DFT results

wurtzite AlN, aluminum-site mercury (Hg_Al), net spin moment: 1 μB for charge 0, 0 μB for charge -1 by DD-r²SCAN → ΔQ (0/-1) 2.26 amu^½ Å, maximum displacement of any atom between the q = 0 and q = -1 geometries 0.14 Å
β-Si3N4, silicon-vacancy pair (Si_N–V_N), 3-fold Si-coordinated N site (mean distance 1.74 Å) and 3-fold Si-coordinated N site (mean distance 1.74 Å), total magnetic moment 0 μB for q = 0 and 1 μB for q = -1, metastable configuration for q = 0 by r2SCAN (remark: one charge is never the lowest (negative U)) → ΔQ (0/-1) 1.91 amu^½ Å, maximum displacement of any atom between the q = 0 and q = -1 geometries 0.16 Å
beta-Ga2O3 in C2/m, No. 12, oxygen-site carbon (C_O), 3-fold Ga-coordinated O site, mean distance 1.91 Å, total magnetic moment 0 μB for q = +4 and 1 μB for q = +3, metastable configuration for q = +4 by HSE06 (remark: it has rearranged away from the named sites; one charge is never the lowest (negative U); an unsure charge correction) → ΔQ (+4/+3) 3.00 amu^½ Å, maximum displacement of any atom between the q = +4 and q = +3 geometries 0.20 Å
vacant O site near the interface of SiO2 on the (001) surface of Si0.5Ge0.5 strained to Si, 2.1 Å from interface 2 in a-SiO2, coordinated by 2 Si by HSE06 (remark: one site in one model; one charge is only metastable; the defect moves or rebonds away from this site; this method missed its lab check; includes rebonding) → ΔQ (+2/0) 14.5 amu^½ Å